Calculations on FeCo<sub>3</sub>Ni<sub>3</sub> (space group P6<sub>3</sub>/m) with EAM (force field) yield a minimum optical phonon frequency ω<sub>min</sub> at the Γ point (imaginary modes negative) of 127.4 cm-1.
Calculations on Cd<sub>5</sub>Hg<sub>3</sub>S<sub>7</sub>Te (space group Cm) with Stillinger-Weber (force field) yield a minimum optical phonon frequency ω<sub>min</sub> at the Γ point (imaginary modes negative) of 61.20 cm-1.
With DFT-PBEsol, we obtain for BaSrCl<sub>4</sub> (space group P4/mmm) a minimum optical phonon frequency ω<sub>min</sub> at the Γ point (imaginary modes negative) of 71.19 cm-1, an average ε<sub>∞</sub> of 3.037, a zero-frequency electronic refractive index (directional average) of 1.742 and a double refraction (n<sub>e</sub> − n<sub>o</sub>) of 0.005.
Calculations on Al<sub>7</sub>P<sub>2</sub>As<sub>3</sub>Sb<sub>2</sub> (space group R3m) with PET-OMat-S (machine-learned potential) yield a minimum optical phonon frequency ω<sub>min</sub> at the Γ point (imaginary modes negative) of 35.50 cm-1.
Calculations on FeCu (space group P4/mmm) with MACE-MPA-0 (machine-learned potential) yield a minimum optical phonon frequency ω<sub>min</sub> at the Γ point (imaginary modes negative) of 163.8 cm-1.
Calculations on CaMgZnSi2 (space group I-4m2) with MACE-MPA-0 (machine-learned potential) yield a minimum optical phonon frequency ω<sub>min</sub> at the Γ point (imaginary modes negative) of 99.09 cm-1.
Calculations on Ca3MgC4N8 (space group R-3m) with hybrid DFT (HSE06) yield a minimum optical phonon frequency ω<sub>min</sub> at the Γ point (imaginary modes negative) of 111.9 cm-1.
With MACE-MPA-0 (machine-learned potential), we obtain for Pu (space group Fddd) (+3.6% biaxial strain in the (010) plane, other dimensions held) a minimum optical phonon frequency ω<sub>min</sub> at the Γ point (imaginary modes negative) of 117.1 cm-1.
With Stillinger-Weber (force field), we obtain for Hg<sub>5</sub>Zn<sub>2</sub>Se<sub>3</sub>Te<sub>4</sub> (space group R3m) a minimum optical phonon frequency ω<sub>min</sub> at the Γ point (imaginary modes negative) of 18.46 cm-1.
With vdW-DF-cx, we obtain for TlAlF6 (space group R-3) a minimum optical phonon frequency ω<sub>min</sub> at the Γ point (imaginary modes negative) of 119.8 cm-1.
Calculations on UIr<sub>2</sub>Ge<sub>2</sub> (space group I4/mmm) with DFT (r2SCAN) (remark: not the ground state; doubtful) yield a minimum optical phonon frequency ω<sub>min</sub> at the Γ point (imaginary modes negative) of 41.36 cm-1.
With vdW-DF2, we obtain for HfSiC<sub>2</sub> (space group P-4m2) a minimum optical phonon frequency ω<sub>min</sub> at the Γ point (imaginary modes negative) of 223.6 cm-1.